Simulation summary

Task: estimate the r2SCAN meta-GGA result for sulfur at the Σ3 (112)[1-10] symmetric tilt grain boundary in fcc copper (preferred segregation site, areal solute density 1/0.63 nm⁻²).
Answer: shortest S-Cu distance from the solute 2.41 Å, Bader partial charge of the S impurity atom -0.77 e and Voronoi volume of the S solute 12.1 Å³